Calculated properties

gas-phase reaction SF3 → SF2 + F by a collision-limit estimate on PBE0-D3(BJ) (remark: not checked against measurements) -> upper limit of log10 k∞ (k∞ in s⁻¹) at 200 °C -11.7, upper limit of log10 k∞ (k∞ in s⁻¹) at 300 °C -6.9, upper limit of log10 k∞ (k∞ in s⁻¹) at 400 °C -3.5
gas-phase reaction RhCp(vtms)(CO) → RhCp(CO) + SiMe3(vinyl), vtms: vinyltrimethylsilane by a collision-limit estimate on r2SCAN-D4//PBE0-D3(BJ) (remark: not checked against measurements; the program warned about an electronic state; a ground state's spin is unsure) -> upper limit of log10 k∞ (k∞ in s⁻¹) at 200 °C -3.1, upper limit of log10 k∞ (k∞ in s⁻¹) at 300 °C 1.0, upper limit of log10 k∞ (k∞ in s⁻¹) at 400 °C 3.9
gas-phase reaction [In(OEt)]2 → 2 In(OEt) by a collision-limit estimate on r2SCAN-D4//PBE0-D3(BJ) (remark: not checked against measurements) -> upper limit of log10 k∞ (k∞ in s⁻¹) at 200 °C 1.5, upper limit of log10 k∞ (k∞ in s⁻¹) at 300 °C 4.5, upper limit of log10 k∞ (k∞ in s⁻¹) at 400 °C 6.6
gas-phase reaction P(SMe)3 → P(SMe)2 + SMe by a collision-limit estimate on CCSD(T)//PBE0-D3(BJ) (remark: not checked against measurements) -> upper limit of log10 k∞ (k∞ in s⁻¹) at 200 °C -8.7, upper limit of log10 k∞ (k∞ in s⁻¹) at 300 °C -3.9, upper limit of log10 k∞ (k∞ in s⁻¹) at 400 °C -0.5
gas-phase reaction InF3 → InF2 + F by a collision-limit estimate on CCSD(T)//PBE0-D3(BJ) (remark: not checked against measurements) -> upper limit of log10 k∞ (k∞ in s⁻¹) at 200 °C -29.5, upper limit of log10 k∞ (k∞ in s⁻¹) at 300 °C -21.4, upper limit of log10 k∞ (k∞ in s⁻¹) at 400 °C -15.6
gas-phase reaction Co(dmamp)2 → Co(dmamp) + dmamp, dmamp: 1-dimethylamino-2-methyl-2-propoxo by a collision-limit estimate on r2SCAN-D4//PBE0-D3(BJ) (remark: not checked against measurements) -> upper limit of log10 k∞ (k∞ in s⁻¹) at 200 °C -28.4, upper limit of log10 k∞ (k∞ in s⁻¹) at 300 °C -19.5, upper limit of log10 k∞ (k∞ in s⁻¹) at 400 °C -13.2
gas-phase reaction SiMe3Et → SiMe3 + Et by a collision-limit estimate on r2SCAN-D4//PBE0-D3(BJ) (remark: not checked against measurements) -> upper limit of log10 k∞ (k∞ in s⁻¹) at 200 °C -17.1, upper limit of log10 k∞ (k∞ in s⁻¹) at 300 °C -10.7, upper limit of log10 k∞ (k∞ in s⁻¹) at 400 °C -6.2
the gas-phase reaction SbMe2(OEt) → SbMe2 + OEt by a collision-limit estimate on ωB97M-V//PBE0-D3(BJ) (remark: not checked against measurements) -> upper limit of log10 k∞ (k∞ in s⁻¹) at 200 °C -12.1, upper limit of log10 k∞ (k∞ in s⁻¹) at 300 °C -6.6, upper limit of log10 k∞ (k∞ in s⁻¹) at 400 °C -2.7
gas-phase reaction GeMe2(OH)2 → GeMe(OH)2 + Me by a collision-limit estimate on ωB97M(2)//PBE0-D3(BJ) (remark: not checked against measurements) -> upper limit of log10 k∞ (k∞ in s⁻¹) at 200 °C -19.0, upper limit of log10 k∞ (k∞ in s⁻¹) at 300 °C -12.4, upper limit of log10 k∞ (k∞ in s⁻¹) at 400 °C -7.8
the gas-phase reaction AlH2(iPr) → AlH2 + iPr by a collision-limit estimate on ωB97M-V//PBE0-D3(BJ) (remark: not checked against measurements) -> upper limit of log10 k∞ (k∞ in s⁻¹) at 200 °C -15.1, upper limit of log10 k∞ (k∞ in s⁻¹) at 300 °C -9.3, upper limit of log10 k∞ (k∞ in s⁻¹) at 400 °C -5.2
gas-phase reaction MgCp(iPr) → MgCp + iPr by a collision-limit estimate on r2SCAN-D4//PBE0-D3(BJ) (remark: not checked against measurements) -> upper limit of log10 k∞ (k∞ in s⁻¹) at 200 °C -2.3, upper limit of log10 k∞ (k∞ in s⁻¹) at 300 °C 1.3, upper limit of log10 k∞ (k∞ in s⁻¹) at 400 °C 3.8
the gas-phase reaction Mo(CO)5(N2) → Mo(CO)5 + N2 by a collision-limit estimate on r2SCAN-D4//PBE0-D3(BJ) (remark: not checked against measurements) -> upper limit of log10 k∞ (k∞ in s⁻¹) at 200 °C 7.5, upper limit of log10 k∞ (k∞ in s⁻¹) at 300 °C 9.2, upper limit of log10 k∞ (k∞ in s⁻¹) at 400 °C 10.5
gas-phase reaction SiF3(NCO) → SiF3 + NCO by a collision-limit estimate on ωB97M-V//PBE0-D3(BJ) (remark: not checked against measurements) -> upper limit of log10 k∞ (k∞ in s⁻¹) at 200 °C -40.9, upper limit of log10 k∞ (k∞ in s⁻¹) at 300 °C -30.6, upper limit of log10 k∞ (k∞ in s⁻¹) at 400 °C -23.3
gas-phase reaction GeH2(AsH3) → GeH2 + AsH3 by a collision-limit estimate on ωB97M-V//PBE0-D3(BJ) (remark: not checked against measurements) -> upper limit of log10 k∞ (k∞ in s⁻¹) at 200 °C 9.7, upper limit of log10 k∞ (k∞ in s⁻¹) at 300 °C 10.8, upper limit of log10 k∞ (k∞ in s⁻¹) at 400 °C 11.6
the gas-phase reaction PH2(iBu) → PH2 + iBu by a collision-limit estimate on CCSD(T)//PBE0-D3(BJ) (remark: not checked against measurements) -> upper limit of log10 k∞ (k∞ in s⁻¹) at 200 °C -12.8, upper limit of log10 k∞ (k∞ in s⁻¹) at 300 °C -7.3, upper limit of log10 k∞ (k∞ in s⁻¹) at 400 °C -3.3
gas-phase reaction SnF4(NCMe) → SnF4 + MeCN, NCMe: acetonitrile by a collision-limit estimate on CCSD(T)//PBE0-D3(BJ) (remark: not checked against measurements) -> upper limit of log10 k∞ (k∞ in s⁻¹) at 200 °C 9.2, upper limit of log10 k∞ (k∞ in s⁻¹) at 300 °C 10.5, upper limit of log10 k∞ (k∞ in s⁻¹) at 400 °C 11.5